Simulation summary

Formula, Symmetry, Theory, Distance to the next valence band [eV]
SrBe₂AsP, No. 107, r2SCAN, 0.00
Na₂InSbSe₄, No. 10, r²SCAN+rVV10, 1.06
C9H6O4Zn, P21/c, r²SCAN+rVV10, 0.00
calcium arsenide, No. 164, r²SCAN+rVV10, 0.75
PbLuCuSe₃, No. 63, r2SCAN, 0.05
Ba7Sr5Mo4N16, P21, r2SCAN, 0.00
IrSb₃S₆, No. 11, r²SCAN+rVV10, 0.27
LiAcAsH, P4/nmm, r2SCAN, 0.20